Simulation summary

| compound | symmetry | method | result |
|---|---|---|---|
| MoNi4 | R-3m | DFT-PBEsol | C13 132.2 GPa; C33 414.4 GPa; C44 88.94 GPa; highest spin magnetic moment among all atomic sites 0.571 μ_B; Poisson's ratio νH in the Hill approximation 0.353; speed of sound (longitudinal, polycrystalline) 5.847 km/s |
| Pt3W | R-3m | DFT-HSE06 | near-Fermi-level density of states (DOS, window half-width ≈ 0.2 eV) 0.554 states/eV per atom; VRH shear modulus G 55.01 GPa; Hill Young's modulus EH 155.1 GPa; C11 386.7 GPa; C12 323.3 GPa; C13 172.3 GPa |